At the HSE06+D3 level, PtGeS4 (P2/m) shows a computed band gap of 1.97 eV.